According to r2SCAN, BaSi2 [P6/mmm] has a share of the equilibrium shape on {0001} of 0.0 %.

According to r²SCAN+rVV10, hexagonal Ba4Mg3Al5 [P6_3/mmc] (remark: with most of the surface rearranged) has a share of the equilibrium shape on {0001} of 11.7 %.

According to r2SCAN, hexagonal Pt3B [P6_322] has a share of the equilibrium shape on {0001} of 5.6 %.

According to r2SCAN, trigonal Li2ZrF6 has a share of the equilibrium shape on {0001} of 2.9 %.